First-principles data

A gold interstitial defect in monoclinic hafnium(IV) oxide (total magnetic moment 0 μB for q = +1 and 1 μB for q = 0) was studied in HSE (remark: one charge is never the lowest (negative U); such energies were too low in their lab check), where its photon energy of vertical emission on electron capture at charge +1, if radiative equals 0.44 eV and its vertical photoionisation energy for electron release from charge state 0 equals 2.79 eV.